Calculated properties

Within PBEsol, t-phase Hf0.5Zr0.5O2 (P42/nmc) with 6.25% Sr (cation-site basis) and 3.12% compensating O vacancies (O-site basis) (in-plane lattice fixed to the polar phase's (001) plane at +2% biaxial strain, most stable orientation of this phase, one Hf15Zr15Sr2O62 special quasirandom structure) (remark: not checked against measurements; the tetragonal cell is distorted, and is tetragonal only on average) is found to have a shortest cell edge in the pseudocubic setting of 5.044 Å, a median of the three pseudocubic lattice parameters of 5.141 Å and a longest pseudocubic lattice parameter of 5.371 Å.
Within PBEsol, strontium-doped HfO2 in the polar Pca2_1 phase, Sr on 6.25% of cation sites with compensating V_O on 3.12% of O sites (in-plane lattice fixed to the polar phase's (001) plane at -2% biaxial strain, most stable orientation of this phase, one Hf30Sr2O62 special quasirandom structure) (remark: not checked against measurements) is found to have a shortest cell edge in the pseudocubic setting of 4.922 Å, a median of the three pseudocubic lattice parameters of 5.149 Å and a longest pseudocubic lattice parameter of 5.278 Å.
Within r²SCAN, ZrO2 with the monoclinic P21/c structure and dual cation substitution by Sr (3.12%) and Nb (6.25%) (cell and ions relaxed to zero stress, single Zr29Nb2SrO64 SQS cell) (remark: not checked against measurements) is found to have a shortest cell edge in the pseudocubic setting of 5.157 Å, a median of the three pseudocubic lattice parameters of 5.233 Å and a longest pseudocubic lattice parameter of 5.330 Å.
Within r²SCAN, Er-substituted Pbca ZrO2 (antipolar orthorhombic), Er/(all cations) = 6.25%, compensating O vacancy site fraction = 1.56% (in-plane lattice fixed to the polar phase's (111) plane at +2% biaxial strain, most stable orientation of this phase, one Zr30Er2O63 special quasirandom structure) (remark: not checked against measurements) is found to have a shortest cell edge in the pseudocubic setting of 5.112 Å, a median of the three pseudocubic lattice parameters of 5.165 Å and a longest pseudocubic lattice parameter of 5.317 Å.
monoclinic ZrO2, space group P21/c, doped with gadolinium (12.5% of cation sites) and containing 3.12% compensating oxygen vacancies (in-plane lattice fixed to the polar phase's (001) plane at +2% biaxial strain, most stable orientation of this phase, one Zr28Gd4O62 special quasirandom structure) was studied in PBEsol (remark: not checked against measurements), where its shortest cell edge in the pseudocubic setting equals 5.185 Å, its median of the three pseudocubic lattice parameters equals 5.201 Å and its longest pseudocubic lattice parameter equals 5.384 Å.
Within r²SCAN, Hf0.5Zr0.5O2 with the monoclinic P21/c structure and dual cation substitution by Sc (6.25%) and P (6.25%) (cell and ions relaxed to zero stress, single Hf14Zr14Sc2P2O64 SQS cell) (remark: not checked against measurements) is found to have a shortest cell edge in the pseudocubic setting of 5.138 Å, a median of the three pseudocubic lattice parameters of 5.178 Å and a longest pseudocubic lattice parameter of 5.356 Å.
calcium-doped HfO2 in the polar Pca2_1 phase, Ca on 6.25% of cation sites with compensating V_O on 3.12% of O sites (in-plane lattice fixed to the polar phase's (111) plane at +2% biaxial strain, most stable orientation of this phase, one Hf30Ca2O62 special quasirandom structure) was studied in LDA (remark: not checked against measurements), where its shortest cell edge in the pseudocubic setting equals 5.023 Å, its median of the three pseudocubic lattice parameters equals 5.070 Å and its longest pseudocubic lattice parameter equals 5.219 Å.
Y-substituted Pbca HfO2 (antipolar orthorhombic), Y/(all cations) = 6.25%, compensating O vacancy site fraction = 1.56% (in-plane lattice fixed to the polar phase's (111) plane at +1% biaxial strain, most stable orientation of this phase, one Hf30Y2O63 special quasirandom structure) was studied in r²SCAN (remark: not checked against measurements), where its shortest cell edge in the pseudocubic setting equals 5.077 Å, its median of the three pseudocubic lattice parameters equals 5.103 Å and its longest pseudocubic lattice parameter equals 5.258 Å.